Calculated properties

the gas-phase dissociation CFBrI2 → CFBrI + I was studied in ωB97M-V//ωB97X-D3(BJ) (remark: not checked against measurements), where its bond dissociation energy at 0 K equals 1.79 eV. Within ωB97M-V//ωB97X-D3(BJ), the gas-phase dissociation Ir(MeCp)(CO)2 → Ir(MeCp)(CO) + CO (remark: not checked against measurements; a ground state's spin is unsure) is found to have a bond dissociation energy at 0 K of 2.80 eV. Within r²SCAN-D4//ωB97X-D3(BJ), the gas-phase dissociation Mo(O)MeCl → Mo(O)Me + Cl (remark: not checked against measurements) is found to have a bond dissociation energy at 0 K of 4.69 eV. Within r²SCAN-D4//ωB97X-D3(BJ), the gas-phase dissociation CClBrI2 → CClI2 + Br (remark: not checked against measurements) is found to have a bond dissociation energy at 0 K of 2.02 eV. the dissociation of TiHF into TiH and F in the gas phase was studied in ωB97M-V//ωB97X-D3(BJ) (remark: not checked against measurements), where its bond dissociation energy at 0 K equals 6.33 eV. the gas-phase dissociation GaEtCl → GaCl + C2H5 was studied in B2GP-PLYP-D3(BJ)//ωB97X-D3(BJ) (remark: not checked against measurements), where its bond dissociation energy at 0 K equals 0.68 eV. the reaction P(SiH$_3$)$_2$(g) → P(SiH$_3$)(g) + SiH$_3$(g) was studied in CCSD(T)//ωB97X-D3(BJ) (remark: not checked against measurements), where its bond dissociation energy at 0 K equals 2.85 eV. the gas-phase dissociation isoprene → CH3C(CH2)CCH2 + H (parent molecule: 2-methyl-1,3-butadiene) was studied in PBE0-D3(BJ)//ωB97X-D3(BJ) (remark: not checked against measurements), where its bond dissociation energy at 0 K equals 4.07 eV.